According to r²SCAN, Mn2Mo in C2/m (remark: doubtful) has a mean distance between the manganese site and the 14 closest atoms of 2.819 Å.